Task: estimate the scattering in proportion to the density of states in r2SCAN with spin-orbit coupling result for RaBa2Sb2 (P-3m1, trigonal) (temperature: 300, doping: 20).
Answer: Seebeck coefficient with 10²⁰ electrons per cm³ at 300 K, with scattering in proportion to the density of states -52 μV/K and Seebeck coefficient with 10²⁰ holes per cm³ at 300 K, with scattering in proportion to the density of states 25 μV/K

Task: estimate the scattering in proportion to the density of states in r2SCAN with spin-orbit coupling result for CsInBiSb (C2/m, monoclinic) (temperature: 300, doping: 20).
Answer: Seebeck coefficient with 10²⁰ electrons per cm³ at 300 K, with scattering in proportion to the density of states -67 μV/K and Seebeck coefficient with 10²⁰ holes per cm³ at 300 K, with scattering in proportion to the density of states 28 μV/K

Task: estimate the scattering in proportion to the density of states in r2SCAN with spin-orbit coupling result for AgBiSe2 (P-3m1) (temperature: 300, doping: 20).
Answer: Seebeck coefficient with 10²⁰ electrons per cm³ at 300 K, with scattering in proportion to the density of states -28 μV/K and Seebeck coefficient with 10²⁰ holes per cm³ at 300 K, with scattering in proportion to the density of states 197 μV/K